At the r2SCAN meta-GGA level, CsCl-type ZnSm (remark: 4f levels left out) shows a theoretical band-gap energy of 0.00 eV. According to DD-RSH-CAM with spin-orbit coupling, TlIn3Br4 (Pmmn) has a theoretical band-gap energy of 1.85 eV. At the r2SCAN+rVV10 level, TiMg$_3$O$_2$N$_2$ (Fmm2) shows a theoretical band-gap energy of 1.95 eV. At the HSE06 hybrid DFT level, CdIrKH$_6$ (R3m) shows a theoretical band-gap energy of 4.20 eV. According to HSE06 hybrid DFT, SnLi$_2$I$_6$ (P-31m) has a theoretical band-gap energy of 1.40 eV. According to HSE06 hybrid DFT, CaGeF$_6$ (R-3) has a theoretical band-gap energy of 8.99 eV. According to r2SCAN+rVV10, Tl2HfCl6 (Fm-3m) has a theoretical band-gap energy of 4.31 eV. According to DFT (PBEsol), MoZr$_2$Y$_2$H$_6$ (I4/mmm) has a theoretical band-gap energy of 0.00 eV. According to r2SCAN meta-GGA, Li5AsS4Cl2 (Amm2) has a theoretical band-gap energy of 2.33 eV. At the r2SCAN+rVV10 level, InSb$_3$Te$_2$ (P-3m1) shows a theoretical band-gap energy of 0.00 eV. At the HSE06 hybrid DFT level, KGe$_5$As$_5$P$_2$ (P2$_1$/c) shows a theoretical band-gap energy of 1.49 eV. According to DD-r2SCANH with spin-orbit coupling, ZnRb$_6$S$_4$ (P6$_3$mc) has a theoretical band-gap energy of 3.79 eV.